{"formula": "α-cristobalite SiO2(101) surface with 4.9 single silanols/nm²", "case": "etch step (*CH2)2(*O)SiF + HCl(g) → (*CH2)2SiClF + *OH (HCl breaking the Si-O back bond; CH2 in place of two of the site's O neighbours), 1.63 nm² surface cell", "xc": "r2SCAN+rVV10", "remark": "the saddle covers only a later part of the step; the saddle covers only part of the step; so low a frequency is only rough", "lower-bound value of the transition structure's imaginary frequency [cm^-1]": 60}